First-principles data

P substituting for Ni at the Σ5 (310)[001] symmetric tilt grain boundary in fluorite NiSi2, substituting on the most open Ni site, one solute atom per 0.92 nm²; r2SCAN meta-GGA (remark: not checked against measurements); E_seg relative to a substitutional site in bulk NiSi2 (negative if bound) -1.42 eV